Simulation summary

| Compound | Symmetry | Case | Functional | Result |
|---|---|---|---|---|
| bismuthinite (Bi2S3) | Pnma | +1.5% biaxial strain in the (100) plane, other dimensions held | rVV10 | lowest zone-center optical phonon frequency (negative if imaginary) 11.19 1/cm |
| BeAg2SnS4 | I-42m | - | r²SCAN | lowest zone-center optical phonon frequency (negative if imaginary) 49.89 1/cm |
| c-boron arsenide | - | +1.6% uniaxial strain along [110] | PET-OMat-S (machine-learned potential) | lowest zone-center optical phonon frequency (negative if imaginary) 670.4 1/cm |
| TiRh2 | Cmmm | +1% biaxial strain in the (001) plane, other dimensions held | PBEsol | lowest zone-center optical phonon frequency (negative if imaginary) 102.9 1/cm |
| NiPt2Au9 | C2/m | +3% biaxial strain in the (001) plane | r²SCAN | lowest zone-center optical phonon frequency (negative if imaginary) 43.85 1/cm |
| Na2HfBrI5 | I4mm | - | PET-MAD-S 1.6 (machine-learned potential) | lowest zone-center optical phonon frequency (negative if imaginary) -29.00 1/cm |
| Mo2Ti3Mn | R-3m | on the lattice of Ta2Ti3Mn | HSEsol | lowest zone-center optical phonon frequency (negative if imaginary) 28.66 1/cm |
| BaAuAl6 | P4/mmm | - | PET-OMAD-S (machine-learned potential) | lowest zone-center optical phonon frequency (negative if imaginary) 69.30 1/cm |
| V5Ag | Cmmm | - | PET-OMAD-S (machine-learned potential) | lowest zone-center optical phonon frequency (negative if imaginary) 112.0 1/cm |
| Sr2Ag2PAs | P-6m2 | at 2 GPa | PET-MAD-S 1.6+D3(BJ) (machine-learned potential) | lowest zone-center optical phonon frequency (negative if imaginary) 62.34 1/cm |
| potassium azide (KN3) | P4/mmm | - | PET-OMat-S (machine-learned potential) | lowest zone-center optical phonon frequency (negative if imaginary) 79.87 1/cm |
| KLa2TaS4O2 | P-1 | - | PBEsol | lowest zone-center optical phonon frequency (negative if imaginary) 54.74 1/cm; orientationally averaged electronic relative permittivity εr,∞ 6.411; directionally averaged long-wavelength refractive index 2.532 |
| Al2SiTe | I-42d | - | r²SCAN | lowest zone-center optical phonon frequency (negative if imaginary) 81.06 1/cm; mean κ_lat (T = 300 K) 15.61 W/mK; κph(300 K) perpendicular to the c axis 15.66 W/mK; κL along the c axis at 300 K 15.51 W/mK; isotropic average of the lattice thermal conductivity tensor at 300 K in the absence of isotopic disorder 16.41 W/mK |
| Cd4ZnSe5 | I-4m2 | - | r²SCAN | lowest zone-center optical phonon frequency (negative if imaginary) 34.70 1/cm; mean κ_lat (T = 300 K) 5.178 W/mK; κph(300 K) perpendicular to the c axis 5.614 W/mK; isotropic average of the lattice thermal conductivity tensor at 300 K in the absence of isotopic disorder 5.267 W/mK |
| CsRbLiInH6 | P3m1 | +0.8% biaxial strain in the (0001) plane | PBEsol | lowest zone-center optical phonon frequency (negative if imaginary) 43.73 1/cm; orientationally averaged electronic relative permittivity εr,∞ 3.740; directionally averaged long-wavelength refractive index 1.934; optical birefringence (extraordinary minus ordinary) 0.078 |
| MoZn2Al | P4/mmm | +1.5% shear strain between [100] and [001] | r²SCAN | lowest zone-center optical phonon frequency (negative if imaginary) 169.1 1/cm |